{"formula": "zinc-blende InP", "sg": "F-43m", "case": "carbon substitutional on phosphorus neighboring a carbon substitutional on phosphorus (CP–CP), charge +1, spin 1/2, about Cs symmetry, nucleus: In with 3 P at 2.55 to 2.60 Å, with the most spin, mean of 2 alike", "xc": "DD-PBE0 on HSE06 geometries", "remark": "this charge is never the stable one", "atomic spin population (Voronoi partitioning) [electrons]": 0.165}